DFT results

[MACE-MPA-0 (machine-learned potential)] Sb2Sc3Te (space group C2/m, no. 12), manganese atom occupying an antimony lattice site, 1/10 substitution: substitution energy E_sub = 3.33 eV
[sX-LDA] Sc2Se3 (scandium(III) selenide) (space group R-3m, no. 166), two-dimensional crystal, 1L nanosheet: VBM depth below vacuum = 7.10 eV
[GAM] RuB2 (space group Pmmn), (100) surface, 10.0 Å film (remark: doubtful: it includes the strain energy of another functional's geometry): specific surface energy = 2.75 J m-2
[r²SCAN] Ti3Co (space group Cmcm), neutral Ti vacancy (14-fold site), 24-atom cell: largest displacement magnitude among host-lattice atoms = 0.104 Å
[GGA-PBEsol] Sc2AsSb (space group R-3m), (11-20) surface, 7.9 Å film: specific surface energy = 1.28 J m-2
[GGA-PBEsol] GaNi2Sc3 (space group P4/mmm, no. 123): density of states within about 0.4 eV of the Fermi energy = 0.670 states/eV per atom
[r²SCAN] InKO2 (space group R-3m, no. 166), neutral missing potassium atom, 28-atom supercell: calculated largest energy gap near the Fermi level = 2.849 eV, calculated E_LUMO − E_HOMO = 0.000 eV
[GGA-PBEsol] HfInSe2 (space group R3m, no. 160), (11-20) surface, 5.4 Å thick layer: nearest-neighbor distance averaged over all atoms = 2.643 Å, film thickness measured between the outermost atomic centers = 4.266 Å, minimum nearest-neighbour distance = 2.547 Å
[r2SCAN+D3(BJ)] Al7AsGaP7 (space group Cm, no. 8): ΔE_f = -0.68 eV atom⁻¹
[r²SCAN] Se3TaTl (space group Pnma, no. 62), (010) surface, 7.2 Å thick layer: E_vac − E_CBM = 4.01 eV
[GGA-PBEsol] MnMoNbTa (space group F-43m, no. 216), (110) surface, 8.8 Å thick layer: specific surface energy = 2.96 J m-2
[r²SCAN] Ag2Ir4Ni (space group Cm, no. 8): cell volume per atom = 14.4 Å³ per atom